Computed values

Compound, Symmetry, Case, Theory, Result
(010) orthorhombic HgZnS2 surface, "Pmc2_1, #26", slab thickness = 13.8 Å, vdW-DF-C09, EA 4.42 eV
monoclinic In2STe2, "Cm, #8", "neutral S_Te center, supercell of 35 atoms", HSE06, calculated largest gap near E_F 1.913 eV; calculated gap between the highest occupied and lowest unoccupied levels 1.913 eV
tetragonal LaAuZn2Ge, "I4mm, #107", -, PBEsol, B_0 93 GPa
(11-20) trigonal In2Al2PAs3 surface, "P3m1, #156", slab thickness = 8.2 Å, PBEsol, EA 3.79 eV